First-principles data

At the r2SCAN ΔSCF on r2SCAN+rVV10 geometries level, a surface O atom (bonded to H and Hf, and to C of the adsorbate; 0.3 Å above the adsorbate-free surface's top heavy atom) beside intact adsorbed acetone on HfO2(-111) (monoclinic, hydroxylated, 2.3 terminal OH nm⁻² + 2.3 bridging OH nm⁻²) (coverage 0.76 per nm²) (remark: its lab check passed, but had no case like this; a bond of the surface opens) shows an O 1s core-electron binding energy (CEBE) from the adsorbate-free substrate's vacuum level on a scale anchored to one measured line of 538.12 eV, an O 1s relative binding energy (substrate line set to zero) of 2.91 eV, an initial-state component of the O 1s binding energy shift with respect to the substrate line of 1.82 eV and a ΔBE_final(O 1s) vs. substrate peak of 1.09 eV.

According to r2SCAN+rVV10//rev-vdW-DF2, the reaction Ta((CH3)3CN)(N(CH3)2)3(g) + 2 SiCl4(g) + 1/2 H2(g) → TaSi2(s) + CH3C(CH2)CH3(g) + 2 CH3NCH2(g) + 2 HCN(g) + 8 HCl(g) (remark: this method missed its lab check, putting depositions too far uphill) has an electronic reaction energy ΔEr of 13.82 eV, a Gibbs free energy change at 200 °C for gaseous reactants and products each at 1 bar of 5.97 eV, a Gibbs free energy change at 300 °C for gaseous reactants and products each at 1 bar of 4.56 eV and a Gibbs free energy change at 400 °C for gaseous reactants and products each at 1 bar of 3.14 eV.

At the HSE06 on r2SCAN geometries level, a Ga atom (bonded to 4 O; 3.39 Å from the defect) at an O vacancy holding two H (charge 0; as two H on metals; the missing O was bonded to 3 In and 1 Zn; nearest metals In at 1.8 Å, Zn at 2.0 Å, In at 2.2 Å, In at 2.6 Å and Ga at 3.5 Å) in InGaZnO4 (amorphous) (remark: such values missed their lab check; a learned potential made the glass; includes a lasting rearrangement of the glass) shows a ⁷¹Ga quadrupolar coupling constant C_Q of 16.7 MHz.

At the optB88-vdW on rev-vdW-DF2 geometries level, an ordered monolayer of the amine C18H39N (R-NH2 → RNH2*, R = octadecyl) on bare (0001)-oriented cobalt surface (5.44 molecules per nm², 2 per cell) (remark: not checked against measurements) shows a ΔE_rxn per molecule (vs uncoated surface + gas, negative if favourable) of -2.80 eV.

According to transition-state theory on optB88-vdW//r2SCAN+rVV10, the reaction Ru(EtCp)2 → C14H17Ru* + H* (by C-H scission; Ru(EtCp)2 = bis(ethylcyclopentadienyl)ruthenium) at a full inhibitor layer of 3-hexyne (bound by hexyne → C6H9* + ½ H2; 3.3 per nm²), less one molecule per cell, on Mo (110), bare (1.54 nm² cell, gas at 10 Pa) (remark: not checked against measurements; with estimated vibrations) has an Arrhenius Ea of the reaction from the adsorbed state at 250 °C of 0.49 eV, a log10 of the surface reaction rate constant relative to the adsorbed state, k in s⁻¹, T = 250 °C of 8.2, a log10 of the reverse rate constant in s⁻¹ at 250 °C of 3.5 and a decadic logarithm of the reaction probability per incident molecule at 250 °C of -2.7.

According to ωB97M-V//ωB97X-D3(BJ), the gas-phase dissociation NHEt⁺ (rearranged) → CH2=NH + CH3⁺ (parent molecule: ethylaminyl radical) (remark: not checked against measurements) has a ΔE of dissociation at 0 K of 5.35 eV.

At the HSE06 ΔSCF on r2SCAN+rVV10 geometries level, a C atom (in C2H7O3Si; bonded to 3 H and O; one of 2 alike) of the adsorbed product of the step O-Si(nPr)(OMe)2* + H2O → O-Si(OH)(OMe)2* + C3H8 (earlier: Si(nPr)(OMe)3 binds at O-H and loses OMe as MeOH) on (101)-oriented α-cristobalite SiO2 with a single-silanol surface concentration of 4.9 × 10¹⁴ cm⁻² (coverage 0.61 per nm²) (remark: its lab check passed, but had no case like this; the product may have lower forms) shows a C 1s core-electron binding energy (CEBE) from the adsorbate-free substrate's vacuum level on a scale anchored to one measured line of 292.15 eV.

At the HISS level, interstitial H near the interfaces of the Hf0.5Zr0.5O2/SiO2 stack on Si(001) (6.5 Å into the Si from interface 1, the upper (001) face of Si against SiO2, bonded to 2 Si at charge +1, bonded to 1 Si at charge -1) (remark: one site in one model; shallow levels aren't counted; its depth differs with its charge) shows a stable charge state q for EF = EV (Si) of 1 e and a stable defect charge at the n-type limit of the Si gap (EF = E_CBM) of -1 e.